In<sub>3</sub>AsSe<sub>2</sub>S (Cm, monoclinic), carriers: holes by HSE06 with spin-orbit coupling where it matters, at 300 K -> valence-band DOS effective mass m<sub>d</sub>* from HSE06 1.76 m_0